compound & symmetry & case & theory & remark & substitutional energy [eV] \\
\hline
trigonal Pd$_{2}$TlSe$_{3}$ & P$\bar{3}$m1, no. 164 & substitutional Ge on the Tl site, sublattice concentration 1/6 & BEEF-vdW & - & 1.14 \\
monoclinic Ti$_{5}$Pt$_{3}$Ni$_{2}$Ge$_{5}$ & C2, no. 5 & substitutional In on the Ge site (site 1 of 3), sublattice concentration 1/10 & optB88-vdW & doubtful: it includes the strain energy of another functional's geometry & 1.35 \\
rhombohedral Cd$_{4}$HgSTe$_{4}$ & R3m, no. 160 & substitutional Br on the S site, sublattice concentration 1/4 & r2SCAN+rVV10 & - & 0.31 \\
Sc4As3Te & P63/mmc & Ni substituting for As (site 1 of 2), 1 in 18 & BEEF-vdW & doubtful: it includes the strain energy of another functional's geometry & 3.17 \\
hexagonal HfTaNi$_{6}$ & P$\bar{6}$m2, no. 187 & substitutional Al on the Ni site (site 1 of 2), sublattice concentration 1/18 & SOGGA & - & 0.52 \\
monoclinic Hf$_{3}$TiS$_{5}$Se$_{3}$ & Cm, no. 8 & substitutional Br on the Se site (next to 2 Hf and 1 Ti), sublattice concentration 1/9 & rVV10 & doubtful: it relaxed to a cell whose proportions differ from the given one's by over 8% & -0.80 \\
chalcopyrite zinc tin phosphide & - & substitutional Si on the Zn site, sublattice concentration 1/8 & MACE-MPA-0 (machine-learned potential) & - & 0.52 \\
tetragonal gallium(III) selenide & I4$_{1}$md, no. 109 & substitutional Sb on the Se site (3-fold site), sublattice concentration 1/24 & PBEsol & - & 1.83 \\